compound	space group	system	functional	remark	result
hexagonal NaGeSb	P6₃mc	(0001) plane strained biaxially by +2%	optB88-vdW	-	total energy per atom referenced to zero strain 4.013 meV/atom; avg. in-plane stress (+ = tension) 1.202 GPa
Ag2CdSnSTe3	Cm	-1% uniaxial strain along [010]	DFT-r2SCAN	-	total energy per atom referenced to zero strain 0.405 meV/atom; uniaxial tensile stress (negative in compression) -0.412 GPa
wurtzite AlSb	P63mc	+0.75% biaxial strain in the (0001) plane	DFT-r2SCAN	-	total energy per atom referenced to zero strain 1.335 meV/atom; avg. in-plane stress (+ = tension) 0.946 GPa
TaNiGa	F-43m	-2% biaxial strain in the (001) plane	DFT-r2SCAN	-	total energy per atom referenced to zero strain 13.24 meV/atom; avg. in-plane stress (+ = tension) -7.025 GPa
tetragonal CuBS₂	I4̄2d	(110) plane strained biaxially by +1%	DFT (LDA)	-	total energy per atom referenced to zero strain 2.238 meV/atom; avg. in-plane stress (+ = tension) 2.768 GPa
KSnFI2	P21/m	+3% biaxial strain in the (001) plane	SevenNet-l3i5+D3(BJ) (machine-learned potential)	doubtful: it relaxed to a cell whose proportions differ from the given one's by over 8%	total energy per atom referenced to zero strain 2.965 meV/atom; avg. in-plane stress (+ = tension) 0.480 GPa
tetragonal GaAl₄P₅	I4̄	(001) plane strained biaxially by -1.6%	GFN1-xTB (tight binding)	-	total energy per atom referenced to zero strain 3.731 meV/atom; avg. in-plane stress (+ = tension) -1.767 GPa
trigonal Ru₂Ni	P3̄m1	(0001) plane strained biaxially by +1.6%	DFT-r2SCAN	doubtful	total energy per atom referenced to zero strain 12.32 meV/atom
body-centered tetragonal indium	-	(100) plane strained biaxially by -1.5%	DFT-PBEsol	doubtful	total energy per atom referenced to zero strain 2.823 meV/atom
monoclinic GaAlB₂N₄	Pm	(010) plane strained biaxially by -1.5%	PET-OMat-S (machine-learned potential)	-	total energy per atom referenced to zero strain 7.523 meV/atom; avg. in-plane stress (+ = tension) -9.775 GPa
CuCdAlS3	Cm	+1% biaxial strain in the (001) plane	MACE-MPA-0 (machine-learned potential)	-	total energy per atom referenced to zero strain 1.044 meV/atom; avg. in-plane stress (+ = tension) 0.790 GPa
zinc-blende beryllium sulfide	F4̄3m	(001) plane strained biaxially by +1.5%	DFT-r2SCAN	-	total energy per atom referenced to zero strain 3.377 meV/atom; avg. in-plane stress (+ = tension) 2.524 GPa
orthorhombic GaAlAsSb	Pmm2	(001) plane strained biaxially by -1.5%	DFT-PBEsol	-	total energy per atom referenced to zero strain 3.636 meV/atom; avg. in-plane stress (+ = tension) -1.490 GPa
Mg2Si	Fm-3m	+3% biaxial strain in the (110) plane	SevenNet-0+D3(BJ) (machine-learned potential)	-	total energy per atom referenced to zero strain 10.78 meV/atom; avg. in-plane stress (+ = tension) 2.640 GPa
tetragonal Zn₅Se₄Te	I4̄m2	(100) plane strained biaxially by +1%	DFT-r2SCAN	-	total energy per atom referenced to zero strain 1.744 meV/atom; avg. in-plane stress (+ = tension) 1.161 GPa
orthorhombic Ge₂SiC	Pmm2	(001) plane strained biaxially by +3%	PET-MAD-S 1.6 (machine-learned potential)	doubtful: it relaxed to a cell whose proportions differ from the given one's by over 8%	total energy per atom referenced to zero strain 16.17 meV/atom; avg. in-plane stress (+ = tension) 5.259 GPa
cubic Sc₆Al₂CN	Fm3̄m	uniaxial ε_[111] = +2.4%, ε_⊥ = 0	PET-OMAD-S (machine-learned potential)	-	total energy per atom referenced to zero strain 6.390 meV/atom; uniaxial tensile stress (negative in compression) 4.859 GPa
zinc-blende GaN	F-43m	+1% biaxial strain in the (110) plane	LAK	-	total energy per atom referenced to zero strain 2.551 meV/atom; avg. in-plane stress (+ = tension) 3.846 GPa
rock-salt cadmium sulfide	-	(110) plane strained biaxially by -1%	MACE-MPA-0 (machine-learned potential)	-	total energy per atom referenced to zero strain 1.532 meV/atom; avg. in-plane stress (+ = tension) -1.185 GPa
rhombohedral HfSeH₂	R3m	(0001) plane strained biaxially by -1.5%	DFT-PBEsol	-	total energy per atom referenced to zero strain 5.061 meV/atom; avg. in-plane stress (+ = tension) -4.780 GPa
chalcopyrite CuInS2	I-42d	+1.5% biaxial strain in the (001) plane	vdW-DF-cx	-	total energy per atom referenced to zero strain 2.602 meV/atom; avg. in-plane stress (+ = tension) 0.998 GPa
trigonal silicon carbide	P3m1	+3% biaxial strain parallel to (112̄0), zero out-of-plane strain	PET-OMAD-S (machine-learned potential)	-	total energy per atom referenced to zero strain 30.59 meV/atom; avg. in-plane stress (+ = tension) 14.86 GPa
trigonal Cs₂CoS₂F	P3̄m1	uniaxial strain ε = +1.5% along [0001]	SOGGA11	-	total energy per atom referenced to zero strain 0.696 meV/atom; uniaxial tensile stress (negative in compression) 0.820 GPa
tetragonal cadmium germanium nitride	I4̄2d	(001) plane strained biaxially by +0.8%	PET-OMat-S (machine-learned potential)	-	total energy per atom referenced to zero strain 0.876 meV/atom; avg. in-plane stress (+ = tension) 1.304 GPa